DFT results

- CaLaGa3O7 (#35): r2SCAN meta-GGA largest electrons' part of the Pockels coefficient 0.11 pm/V
- Cu2AuPS4 (#121): r2SCAN meta-GGA largest electrons' part of the Pockels coefficient 1.65 pm/V